r2SCAN with HSE06 band edges gives LaRu2 on AlP(001) (remark: this method failed its lab check) an electron barrier of 0.36 eV and a hole barrier of 1.90 eV.
r²SCAN predicts that a film of MgAu on InAs(110) has an interface energy of 0.58 J/m².
r2SCAN+rVV10 with HSE06 band edges gives Pm-3m LuPd(111) on P63/mmc K3As(0001) (remark: this method failed a lab check: a barrier's change between two metals on one substrate) an electron barrier of -0.71 eV and a hole barrier of 1.44 eV.
HSE06 with r2SCAN's spin-orbit shift gives WSe2 on HfNCl a calculated lower sheet's gap of 3.373 eV and a calculated upper sheet's gap of 1.720 eV.
r2SCAN+rVV10 predicts that Cr(110) on LaPO4(010) (monazite structure) (remark: this method failed a lab check: a work of adhesion's change between two substrates) has a work of separation of 0.91 J/m², a work of adhesion (at most twice the metal's surface energy) of 0.91 J/m² and a contact angle of 135 degrees.
r2SCAN+rVV10 gives a GaAs(100)/ZnCr2O4(100) stack a shortest distance across of 1.90 Å and an interface dipole of -0.43 eV.
r2SCAN+rVV10 gives a Bi2GeO5(100)/CaMnO3(010) stack a work of separation of 2.42 J/m², a shortest distance across of 1.89 Å and an interface dipole of -3.58 eV.
r2SCAN+rVV10 gives P-62m TaN(10-10) on P63/m Ba4Ta2O9(0001) (remark: this method failed a lab check: work of separation) a work of separation of 2.08 J/m².
r2SCAN+rVV10 predicts that a tetragonal ZrO2(100)/ThCu2P2(0001) stack has a work of separation of 1.18 J/m², a shortest distance across of 2.04 Å and an interface dipole of -0.96 eV.
r2SCAN+rVV10 predicts that a MoSi2(110)/Bi2SiO5(100) stack has a shortest distance across of 1.69 Å and an interface dipole of -0.25 eV.
r2SCAN+rVV10 predicts that a Rh(001) coating on N-terminated Ta2N(11−21) (remark: this method failed its lab check) has a work of separation of 3.69 J/m², a work of adhesion (at most twice the metal's surface energy) of 3.69 J/m² and a contact angle of 79 degrees.
r2SCAN+rVV10 gives a Pb(111) coating on CaWO4(001) (remark: this method failed a lab check: a work of adhesion's change between two substrates) a work of separation of 0.30 J/m², a work of adhesion (at most twice the metal's surface energy) of 0.30 J/m² and a contact angle of 111 degrees.
r2SCAN with HSE06 band edges gives a film of V2C on AlGaN2(000-1) (remark: this method failed its lab check) an electron barrier of 1.39 eV and a hole barrier of 2.79 eV.
HSE gives Ge_Si substitutional impurity at the NiSi2(111)∥Si(111) interface, type-B orientation (1.95×10¹⁴ per cm²) (remark: an idealized interface; the same calculation in r2SCAN failed its lab check) a segregation energy (from the interior of Si) of -0.01 eV, a segregation energy (from the interior of NiSi2) of -0.39 eV, a partition energy (inside NiSi2 less inside Si) of 0.39 eV and a shift of the electron barrier (doped less clean) of -0.02 eV.
r2SCAN+rVV10 gives a Sc2O3(100)/BaNiF6(10-10) stack a work of separation of 0.99 J/m², a shortest distance across of 2.12 Å and an interface dipole of -0.49 eV.
r²SCAN predicts that crystalline IrTc deposited on amorphous Al2O3, with 4.5 interfacial O atoms per nm² (remark: a learned potential made the glass; this method failed its lab check) has an effective work function of 5.385 eV.
r2SCAN+rVV10 with HSE06 band edges gives CuAlTe2(110) with an AlSb(110) overlayer, fit 2 (remark: this method missed its lab check) a valence offset (film less substrate) of 0.37 eV and a conduction offset (film less substrate) of -0.19 eV.
r2SCAN with HSE06 band edges predicts that a film of IrGa on AlGaAs2(001) (remark: this method failed its lab check) has an electron barrier of 0.84 eV and a hole barrier of 0.90 eV.
r2SCAN+rVV10 gives Fd-3m Ca2Ta2O7(100) on R-3m BaGeF6(10-10) a work of separation of 0.71 J/m², a shortest distance across of 2.25 Å and an interface dipole of 1.17 eV.
HSE06 + SOC gives Ge/AlAs0.5625P0.4375 on Ge(110) a hole barrier from the first layer into the second of 1.398 eV, a calculated first layer's gap of 0.716 eV and a calculated second layer's gap of 1.990 eV.
r2SCAN+rVV10 with HSE06 band edges predicts that La2Hf2O7(110) with a Si(110) overlayer has a valence offset (film less substrate) of 3.26 eV and a conduction offset (film less substrate) of -1.53 eV. As measured, the interface of Si with La2Hf2O7 has a valence band offset of 2.4 eV (Si's edge is the higher, film, internal photoemission) and a conduction band offset of 2.1 eV (in size, film, internal photoemission).
r2SCAN+rVV10 with HSE06 band edges predicts that Al(001) on In2O3(110) (bixbyite structure) has an electron barrier of -0.53 eV.
r²SCAN gives PdCu3 on CdSe(000-1) an interface energy of 0.76 J/m².
r2SCAN+rVV10 gives a SmRh(110)/SrCu2O2(100) stack a shortest distance across of 2.30 Å and an interface dipole of 0.60 eV.
r2SCAN+rVV10 gives a Nb(110) coating on B-terminated ReB2(0001) a spacing of 1.64 Å.
r²SCAN gives BeTc on amorphous HfO2 (remark: a learned potential made the glass; this method failed a lab check: effective work function on HfO₂) an effective work function of 3.919 eV.
r²SCAN predicts that CoGa on c-BN(001) has an interface energy of 4.41 J/m².
a dielectric-dependent hybrid + SOC gives the junction between BaxSr1−xHfO3 (x = 0.5) and SrZrO3 on a (001) LaIn0.5Y0.5O3 substrate (remark: this method failed a lab check: barrier for electrons) an electron barrier from the first layer into the second of -0.198 eV.
r²SCAN predicts that substitutional Pd on the Ni site at the NiSi2(110)/Si(110) interface (1.59×10¹⁴ per cm²) (remark: another sort of site lies lower; an idealized interface; this method failed its lab check) has an energy relative to the main interface site (as an interstitial, in the interior of Si) of 1.38 eV, an energy relative to the main interface site (in place of Si, in the first atomic layer of NiSi2) of -0.15 eV, an energy relative to the main interface site (in place of Ni, in the first atomic layer of NiSi2) of 0.00 eV, an energy relative to the main interface site (in place of Ni, in the second atomic layer of NiSi2) of 0.34 eV, an energy relative to the main interface site (in place of Si, in the second atomic layer of NiSi2) of -0.12 eV and an energy relative to the main interface site (in place of Ni, in the interior of NiSi2) of 0.33 eV.
r2SCAN with HSE06 band edges predicts that TaSi2 on Si(001), with segregated Se (remark: this method failed its lab check) has an electron barrier of 0.41 eV and a hole barrier of 0.71 eV.
HSE06 + SOC gives the junction between GaSb and In0.125Ga0.875As0.0625Sb0.9375 on a (001) GaSb substrate an electron barrier from the first layer into the second of -0.163 eV, a hole barrier from the first layer into the second of -0.013 eV, a calculated first layer's gap of 0.589 eV and a calculated second layer's gap of 0.413 eV.
r2SCAN+rVV10 gives a Cu(001) coating on MgSiN2(100) (remark: this method failed its lab check) a work of separation of 1.96 J/m², a work of adhesion (at most twice the metal's surface energy) of 1.96 J/m² and a contact angle of 92 degrees.